First-principles data

Rh5RuMoTa (#25) / GGA-PBEsol / formation enthalpy -0.38 eV atom⁻¹
Cd5HfSc4 (#123) / optB88-vdW (remark: doubtful: it includes the strain energy of another functional's geometry) / formation enthalpy -0.29 eV atom⁻¹
Al2CdTe4 (#111) / r2SCAN+rVV10 (remark: doubtful: it includes the strain energy of another functional's geometry) / formation enthalpy -0.53 eV atom⁻¹
Al7MgSr2 (#115) / OFR2 / formation enthalpy -0.26 eV atom⁻¹